Simulation summary

| crystal | space group | case | theory | result | expt. |
|---|---|---|---|---|---|
| Ta6NbW3 | #123 | - | r²SCAN | crystal density 16.63 g/cm³; energy above the convex hull of competing phases 14 meV per atom; E_coh per atom 7.86 eV atom⁻¹; DOS(E_F) 0.97 per eV per atom | - |
| chromium diboride (CrB2) | #71 | nonmagnetic calculation | r²SCAN | crystal density 5.48 g/cm³; E_coh per atom 5.52 eV atom⁻¹; DOS(E_F) 0.753 per eV per atom | CrB2 (P6/mmm): density 5.2 g/cm³ (theoretical density) |